Relaxed structures from a DFT study of the CsCl-type RuAl(110) / 4 atomic planes of rock-salt TiN(001) / CsCl-type RuAl(110) junction

They can include metastable forms and reference structures, such as a clean host or a free molecule. Learned potentials proposed many of the starting structures, and made any amorphous part.

One of the parted halves (35 Al and 35 Ru atoms), relaxed in r2SCAN with the first 28 atoms held:
70
Lattice="4.2232 0 0 0 20.9745 0 0 0 42" pbc="T T F"
Ru 2.112 0 6.5
Al 0 1.498 6.5
Ru 2.112 2.996 6.5
Al 0 4.495 6.5
Ru 2.112 5.993 6.5
Al 0 7.491 6.5
Ru 2.112 8.989 6.5
Al 0 10.487 6.5
Ru 2.112 11.985 6.5
Al 0 13.484 6.5
Ru 2.112 14.982 6.5
Al 0 16.48 6.5
Ru 2.112 17.978 6.5
Al 0 19.476 6.5
Ru 0 0 8.605
Al 2.112 1.498 8.605
Ru 0 2.996 8.605
Al 2.112 4.495 8.605
Ru 0 5.993 8.605
Al 2.112 7.491 8.605
Ru 0 8.989 8.605
Al 2.112 10.487 8.605
Ru 0 11.985 8.605
Al 2.112 13.484 8.605
Ru 0 14.982 8.605
Al 2.112 16.48 8.605
Ru 0 17.978 8.605
Al 2.112 19.476 8.605
Ru 2.115 0 10.702
Al 0.003 1.498 10.692
Ru 2.115 2.996 10.702
Al 0.004 4.494 10.692
Ru 2.116 5.993 10.702
Al 0.004 7.491 10.693
Ru 2.116 8.989 10.702
Al 0.004 10.487 10.693
Ru 2.116 11.985 10.702
Al 0.004 13.483 10.693
Ru 2.115 14.982 10.702
Al 0.003 16.48 10.692
Ru 2.115 17.978 10.702
Al 0.004 19.476 10.692
Ru 0.008 0 12.781
Al 2.12 1.498 12.806
Ru 0.008 2.996 12.781
Al 2.12 4.495 12.806
Ru 0.009 5.993 12.781
Al 2.12 7.491 12.806
Ru 0.009 8.989 12.782
Al 2.12 10.487 12.806
Ru 0.008 11.985 12.782
Al 2.119 13.483 12.806
Ru 0.008 14.981 12.781
Al 2.119 16.479 12.806
Ru 0.008 17.978 12.781
Al 2.119 19.476 12.806
Ru 2.121 0 14.891
Al 0.01 1.498 14.865
Ru 2.121 2.997 14.89
Al 0.01 4.494 14.864
Ru 2.121 5.992 14.891
Al 0.01 7.491 14.865
Ru 2.121 8.989 14.891
Al 0.01 10.487 14.865
Ru 2.122 11.985 14.891
Al 0.009 13.483 14.865
Ru 2.121 14.981 14.89
Al 0.01 16.48 14.865
Ru 2.121 17.978 14.891
Al 0.01 19.476 14.865

One of the parted halves (35 Al and 35 Ru atoms, net moment 6.7 μB), relaxed in r2SCAN with the first 28 atoms held:
70
Lattice="4.2232 0 0 0 20.9745 0 0 0 42" pbc="T T F"
Ru 2.112 0 6.5
Al 0 1.498 6.5
Ru 2.112 2.996 6.5
Al 0 4.495 6.5
Ru 2.112 5.993 6.5
Al 0 7.491 6.5
Ru 2.112 8.989 6.5
Al 0 10.487 6.5
Ru 2.112 11.985 6.5
Al 0 13.484 6.5
Ru 2.112 14.982 6.5
Al 0 16.48 6.5
Ru 2.112 17.978 6.5
Al 0 19.476 6.5
Ru 0 0 8.605
Al 2.112 1.498 8.605
Ru 0 2.996 8.605
Al 2.112 4.495 8.605
Ru 0 5.993 8.605
Al 2.112 7.491 8.605
Ru 0 8.989 8.605
Al 2.112 10.487 8.605
Ru 0 11.985 8.605
Al 2.112 13.484 8.605
Ru 0 14.982 8.605
Al 2.112 16.48 8.605
Ru 0 17.978 8.605
Al 2.112 19.476 8.605
Ru 2.112 0 10.701
Al 0.001 1.498 10.696
Ru 2.113 2.996 10.701
Al 0.001 4.495 10.696
Ru 2.113 5.993 10.701
Al 0.001 7.491 10.696
Ru 2.113 8.989 10.701
Al 0.001 10.487 10.696
Ru 2.113 11.985 10.701
Al 0.001 13.483 10.696
Ru 2.112 14.982 10.701
Al 0.001 16.48 10.696
Ru 2.112 17.978 10.701
Al 0.001 19.476 10.696
Ru 0.002 0 12.788
Al 2.114 1.499 12.802
Ru 0.002 2.997 12.788
Al 2.114 4.495 12.802
Ru 0.002 5.993 12.789
Al 2.114 7.491 12.802
Ru 0.002 8.989 12.789
Al 2.114 10.487 12.801
Ru 0.002 11.985 12.789
Al 2.113 13.483 12.801
Ru 0.002 14.981 12.789
Al 2.114 16.48 12.802
Ru 0.002 17.978 12.788
Al 2.114 19.477 12.802
Ru 2.115 0.001 14.894
Al 0.003 1.499 14.87
Ru 2.115 2.997 14.895
Al 0.003 4.494 14.871
Ru 2.114 5.993 14.895
Al 0.003 7.491 14.871
Ru 2.114 8.989 14.894
Al 0.003 10.487 14.872
Ru 2.114 11.984 14.894
Al 0.002 13.483 14.871
Ru 2.114 14.981 14.893
Al 0.002 16.48 14.87
Ru 2.114 17.978 14.893
Al 0.003 19.477 14.87

One of the parted halves (35 Al, 40 N, 35 Ru and 40 Ti atoms), relaxed in r2SCAN with the first 28 atoms held:
150
Lattice="4.2232 0 0 0 20.9745 0 0 0 42" pbc="T T F"
Ru 4.222 1.182 32.557
Al 2.111 2.68 32.557
Ru 4.222 4.179 32.557
Al 2.111 5.677 32.557
Ru 4.222 7.175 32.557
Al 2.111 8.673 32.557
Ru 4.222 10.171 32.557
Al 2.111 11.67 32.557
Ru 4.222 13.168 32.557
Al 2.111 14.666 32.557
Ru 4.222 16.164 32.557
Al 2.111 17.662 32.557
Ru 4.222 19.16 32.557
Al 2.111 20.659 32.557
Ru 2.111 1.182 34.662
Al 4.222 2.68 34.662
Ru 2.111 4.179 34.662
Al 4.222 5.677 34.662
Ru 2.111 7.175 34.662
Al 4.222 8.673 34.662
Ru 2.111 10.171 34.662
Al 4.222 11.67 34.662
Ru 2.111 13.168 34.662
Al 4.222 14.666 34.662
Ru 2.111 16.164 34.662
Al 4.222 17.662 34.662
Ru 2.111 19.16 34.662
Al 4.222 20.659 34.662
N 0.002 0.899 17.343
N 0.002 13.457 17.343
N 2.114 15.558 17.295
N 0.002 17.665 17.288
N 2.113 19.772 17.295
N 2.114 2.997 17.351
N 0.002 5.091 17.4
N 2.113 7.178 17.375
N 0.002 9.265 17.4
N 2.113 11.358 17.351
Ti 2.113 17.665 17.442
Ti 2.114 0.899 17.51
Ti 0.002 2.995 17.535
Ti 0.002 11.361 17.535
Ti 2.113 13.457 17.51
Ti 0.002 15.558 17.471
Ti 0.002 19.772 17.471
Ti 2.113 5.091 17.563
Ti 0.002 7.178 17.556
Ti 2.113 9.265 17.563
N 2.113 17.665 19.436
Ti 0.002 0.876 19.529
N 2.114 0.879 19.514
N 0.002 2.982 19.513
Ti 2.113 2.984 19.526
Ti 2.113 7.178 19.541
N 0.002 11.373 19.513
Ti 2.113 11.371 19.526
Ti 0.002 13.479 19.529
N 2.113 13.476 19.514
N 0.002 15.574 19.465
Ti 2.113 15.582 19.462
Ti 0.002 17.665 19.466
Ti 2.114 19.748 19.462
N 0.002 19.756 19.465
Ti 0.002 5.084 19.603
N 2.113 5.083 19.568
N 0.002 7.178 19.55
Ti 0.002 9.271 19.603
N 2.113 9.272 19.568
Ti 2.113 0.845 21.612
Ti 0.002 2.965 21.618
Ti 0.002 11.391 21.618
Ti 2.113 13.51 21.612
Ti 0.002 15.595 21.609
N 2.113 15.579 21.62
N 0.002 17.665 21.624
Ti 2.113 17.665 21.621
Ti 0.002 19.735 21.609
N 2.114 19.751 21.62
N 0.002 0.864 21.658
N 2.113 2.972 21.68
N 0.002 5.077 21.722
Ti 2.113 5.104 21.678
Ti 0.002 7.178 21.728
N 2.113 7.178 21.707
N 0.002 9.278 21.722
Ti 2.113 9.252 21.677
N 2.113 11.383 21.68
N 0.002 13.491 21.658
N 2.113 17.665 23.564
N 2.113 0.847 23.74
N 0.002 2.935 23.668
N 0.001 11.42 23.668
N 2.113 13.508 23.74
N 0.002 15.569 23.669
N 0.002 19.761 23.669
Ti 0.002 0.869 23.752
Ti 0.002 5.012 23.788
N 2.113 5.034 23.836
N 0.002 7.178 23.761
Ti 0.002 9.343 23.788
N 2.113 9.321 23.836
Ti 0.001 13.486 23.752
Ti 2.113 2.921 23.854
Ti 2.113 11.434 23.854
Ti 0.002 17.665 23.926
Ti 2.113 15.596 24.016
Ti 2.113 19.733 24.015
Ti 2.113 7.177 24.232
Ru 2.113 1.122 25.84
Ru 2.112 13.231 25.841
Ru 2.113 4.356 25.939
Ru 2.112 9.997 25.938
Al 0.001 2.735 26.133
Al 0.001 11.617 26.133
Al 0.001 14.789 26.315
Ru 2.113 16.303 26.319
Ru 2.112 19.022 26.318
Al 0.001 20.537 26.314
Al 0.001 5.746 26.482
Ru 2.113 7.176 26.486
Al 0.001 8.606 26.481
Al 0.001 17.663 26.592
Ru 0.001 1.202 28.225
Al 2.112 2.664 28.219
Al 2.112 11.687 28.219
Ru 0 13.148 28.225
Ru 0.001 4.128 28.304
Ru 0 10.223 28.304
Al 2.111 14.617 28.287
Al 2.113 20.708 28.286
Al 2.112 5.567 28.431
Al 2.112 8.785 28.431
Ru 0 7.176 28.5
Ru 0 16.112 28.463
Al 2.112 17.663 28.521
Ru 0.001 19.214 28.462
Ru 2.111 1.195 30.413
Al 4.223 2.659 30.438
Al 0 11.692 30.438
Ru 2.111 13.156 30.413
Ru 2.111 4.133 30.457
Al 4.223 5.618 30.491
Ru 2.111 7.175 30.457
Al 0 8.733 30.491
Ru 2.112 10.218 30.457
Al 0 14.602 30.472
Ru 2.111 16.124 30.482
Al 0 17.663 30.51
Ru 2.111 19.201 30.482
Al 0 20.723 30.472
